Simulation summary

- HgCsI2Br in #55: r2SCAN+rVV10 mean atomic volume 40.7 Å³ per atom